DFT results

Calculations on BaNiZnGa2 (P4/mmm) with r2SCAN (remark: metallic, and in good metals electrons carry most of the heat) yield a bulk over shear modulus of 1.70, a longitudinal sound speed of 4.25 km/s, a transverse sound speed of 2.44 km/s, a mean sound speed of 2.71 km/s, a Debye temperature of 293 K and a minimum lattice thermal conductivity of 0.67 W/(m K).

With r2SCAN, we obtain for TaRuSi (Pnma) a colour CIELAB (L*) of 78, a colour CIELAB (a*) of -1, a colour CIELAB (b*) of 2 and a colour CIELAB (C*) of 2.

With r2SCAN+rVV10, we obtain for SrLaI5 (P21/m) an electrons per atom (filled shells, La 5d) of 1.8, an electrons per atom (filled shells, La 4f) of 0.2, a band centre from the valence band top (filled shells, La 4f) of -1.24 eV, an electrons per atom (filled shells, I 5p) of 5.5 and a band centre from the valence band top (filled shells, I 5p) of -1.43 eV.

With r2SCAN+U shifted to the HSE06 gap, we obtain for Mo2(PO4)3 (P1) a refractive index at 589 nm (at 36° from c) of 1.58, a refractive index at 589 nm (at 58° from c) of 1.81 and a refractive index at 589 nm (at 22° from a) of 1.81.

Calculations on Ca2CrSbO6 (P21/c) with r2SCAN+U yield an electron density of states mass of 1.1 m_e, an effective density of conduction states at 300 K of 2.8e+19 per cm³, a distance to the next conduction band of its spin of 0.00 eV, a distance to the conduction bottom of the other spin of 0.49 eV, a hole mass of 2.6 m_e and a hole density of states mass of 2.9 m_e.

With r2SCAN, we obtain for Hf6CO (C2/m) a states at Fermi level with spin-orbit coupling of 0.52 per eV per atom and a cohesive energy with spin-orbit coupling of 6.76 eV/atom.

With r2SCAN shifted to the HSE06 gap+SOC, we obtain for Sr2Ca2Bi2O (I4/mmm) a refractive index at 589 nm (across c) of 3.27 and a refractive index at 589 nm (along c) of 3.53.

With r2SCAN, we obtain for HgPdF4 (P21/c) a distance to the next valence band of its spin of 0.00 eV.

With r2SCAN+rVV10, we obtain for KTlCuBr4 (P21/m) an electron mass (along b) of 0.62 m_e, an electron mass (at 17° from c) of 18 m_e and an electron mass (at 17° from the normal to the bc plane) of 45 m_e.

With r2SCAN+U, we obtain for Sr2CoO4 (I4/mmm) a colour CIELAB (L*) of 66, a colour CIELAB (a*) of -13, a colour CIELAB (b*) of 13 and a colour CIELAB (C*) of 19.

Calculations on 119Sn Mössbauer spectroscopy of Mg5InSn6 (Immm) with r2SCAN yield a mean isomer shift against CaSnO3 or SnO2 of 2.53 mm/s.

Calculations on TaOsTe4 (Pmn21) with r2SCAN+rVV10 yield a states at the Fermi level of 0.36 per eV per atom.

Calculations on C16H15N3O (P-1) with r2SCAN+rVV10 shifted to the HSE06 gap yield a refractive index at long wavelengths of 1.77, an electronic permittivity of 3.13, a refractive index at 589 nm of 1.82, a birefringence at long wavelengths of 0.171, a birefringence at 589 nm of 0.199 and a Abbe number of 22.

With r2SCAN, we obtain for Ni15IrGe4 (P4/mmm) a resistivity times mean free path along worst axis of 35.6 ×10⁻¹⁶ Ω m² and a spin polarisation of current of 23 %.

Calculations on ordered CaHg0.75Cd0.25 (R-3m) with r2SCAN yield a mean Bader charge (Ca) of 1.35 e, a mean Bader charge (Hg) of -1.44 e and a mean Bader charge (Cd) of -1.09 e.

Calculations on Na3Fe2Cl8 (C2/m) with r2SCAN+U+rVV10 yield a net moment of 0.7 μB per atom.